Simulation summary

When Vac(P) in zinc-blende gallium monophosphide (charge +3, atom: P with 4 Ga at 2.29 to 2.41 Å, 3.9 Å from the defect) is calculated with PBEsol ΔSCF on r2SCAN geometries (remark: such values missed their lab check, which had only other elements; one k-point can split like atoms by about 0.3 eV), the P 2p binding energy shift with respect to the pristine bulk is 0.90 eV.
We ran r2SCAN ΔSCF on Sn on In's site next to interstitial H in zinc-blende InP (space group F-43m) (charge 0, atom: P with 1 H at 1.44 Å, 3 In at 2.55 Å and 1 Sn at 3.11 Å, 1.4 Å from the defect) (remark: such values missed their lab check, which had only other elements; one k-point can split like atoms by about 0.3 eV) and found that its P 2p binding energy shift with respect to the pristine bulk is 0.26 eV, its initial-state contribution to the P 2p core-level shift relative to the perfect crystal is 0.05 eV and its final-state contribution to the P 2p core-level shift relative to the perfect crystal is 0.21 eV.